DFT results

Pb₂Mn₂S₃Te in Pm was studied in DFT-LDA, where its calculated VBM–CBM gap equals 0.15 eV. CdSnSTe in Pmm2 was studied in HSE06 hybrid DFT, where its calculated VBM–CBM gap equals 0.00 eV.